First-principles data

tetragonal WPt4Al3 (space group P4/mmm) / PET-OMat-S (machine-learned potential) / stiffness matrix element C44 70.87 GPa / Poisson's ratio (Voigt–Reuss–Hill average) 0.354 / longitudinal wave speed cL in a polycrystal 4.504 km s⁻¹ / speed of sound (shear waves, polycrystal) 2.141 km s⁻¹ / Debye temperature from elastic constants 291.6 K
orthorhombic ordered Zn0.25Hg0.75Se (space group Amm2) / PET-MAD-S 1.6 (machine-learned potential) / lowest Γ-point phonon frequency excluding acoustic modes (imaginary reported as negative) 16.30 1/cm
Ba2SrCl6 (space group P-62m) / DFT-LDA / bulk modulus 49 GPa
rhombohedral NaIrF6 (space group R-3), +3% uniaxial deformation along [1-100] / DFT (PBEsol) / magnetic moment per atom 0.25 Bohr magnetons per atom
rhombohedral BaCa2SeO6 (space group R-3), (0001) plane strained biaxially by +1% / HLE16 / calculated band gap 2.75 eV
monoclinic BeZn3Te4 (space group Pm) / r2SCAN meta-GGA / mean atomic volume 27.0 Å³/atom
PdSe2Br2Cl4 (space group P-1) / rVV10 / E_f -0.50 eV atom⁻¹
orthorhombic HfTa2Ge2Si4 (space group C222) / r2SCAN+SOC / DOS within ~0.2 eV of EF 0.196 states/eV per atom
tetragonal Co2PtNi (space group I4/mmm), (100) plane strained biaxially by -1% / LDA (VWN) / DOS within ~0.2 eV of EF 1.183 states/eV per atom / Fermi-surface average of vF 2.903 10⁵ m/s / near-EF spin polarization -68.05 % / largest atomic spin magnetic moment 1.748 Bohr magnetons
monoclinic Sb2S3 (space group P21/c) / HISS / calculated min. direct gap 2.608 eV; vs experimental value: Sb2S3 (Pnma): smallest direct gap 1.72 eV (single crystal, direct, optical absorption)
hexagonal Ru5Al (space group P-6m2) / r2SCAN meta-GGA / DOS within ~0.2 eV of EF 0.710 states/eV per atom / direction-averaged ωp 5.947 eV / ħω_p,ab 6.895 eV / intraband plasma frequency ωp (E ∥ c) 3.320 eV / orientation-averaged ρλ product 7.637 10⁻¹⁶ Ω m² / ρ0λ within the basal plane 5.703 10⁻¹⁶ Ω m²
antifluorite Li2Te, (001) plane strained biaxially by -1% / r2SCAN meta-GGA / E_strained − E_unstrained 0.797 meV/atom / average in-plane stress (tensile positive) -0.561 GPa
cubic CsKS (space group F-43m) / HSE06 hybrid DFT / unit cell dimension a 7.850 Å / ρ_calc 2.803 g/cm3 / mean nearest-neighbor separation 3.399 Å
La2LuSnN (space group P4/mmm) / DFT (PBEsol) / ρ0λ within the basal plane 13.72 10⁻¹⁶ Ω m² / out-of-plane (c-axis) ρλ product 14.32 10⁻¹⁶ Ω m² / Poisson's ratio (Voigt–Reuss–Hill average) 0.270 / longitudinal wave speed cL in a polycrystal 4.156 km s⁻¹ / speed of sound (shear waves, polycrystal) 2.332 km s⁻¹ / Debye temperature from elastic constants 268.1 K
rhombohedral Ga3AlP2Sb2 (space group R3m), -2.4% uniaxial deformation along [11-20] / PET-OMAD-S (machine-learned potential) / mean atomic volume 24.0 Å³/atom
trigonal AuAgBr6 (space group P312) / DFT-LDA / lowest Γ-point phonon frequency excluding acoustic modes (imaginary reported as negative) 51.60 1/cm